Computed values

Crystal & Symmetry & System & Functional & Remark & Result \\
\hline
Cu$_2$CdPbS$_2$Te$_2$ & Fmm2, No. 42 & at 2 gigapascals & SG4 & - & volume per atom 24.8 Å^3/atom \\
CaAl$_3$Au$_4$ & P4/mmm, No. 123 & - & hybrid DFT (HSE06) & - & formation energy per atom -0.39 eV/atom \\
KZn2BO3Cl2 & R32, No. 155 & (0001) in-plane biaxial strain of +1.5%, no out-of-plane cell relaxation & DFT (r2SCAN) & without LO-TO splitting & highest optical phonon frequency at Γ 1240 1/cm \\
PbGeSi$_6$ & R3m, No. 160 & - & MN12-SX & - & calculated bandgap 0.39 eV \\